Computed values

MgAgCu2, (100) film, about 10 Å thick ({110} on the underlying tetragonal axes), with Au for the outermost Ag | DFT (r2SCAN) | density of states within about 0.2 eV of the Fermi level 0.376 states/eV per atom
ScAgGe (space group P-6m2) | DFT (r2SCAN) | density of states within about 0.4 eV of the Fermi level 0.326 states/eV per atom